Simulation summary

tantalum pentoxide (Ta2O5) (#59), +0.75% uniaxial strain parallel to [010]
functional: PET-OMAD-S (machine-learned potential)
remark: doubtful
ΔE vs. the undeformed cell: 0.577 meV/atom
applied uniaxial stress (σ > 0 for tension): 1.825 GPa

Sc2SeTe2, 2D slab
functional: RPBE
computed direct band gap: 1.080 eV

MoAg (#65), (010)-plane biaxial strain: -2.4%
functional: DFT (PBEsol)
unit-cell edge length a: 3.608 Å
b-axis length: 3.886 Å
c-axis length: 4.406 Å
ρ_calc: 10.96 g/cm3
nearest-neighbor distance averaged over all atoms: 2.652 Å
min. Ag–1NN distance: 2.652 Å

TiSi3O8 (#42)
functional: SCAN
computed direct band gap: 4.856 eV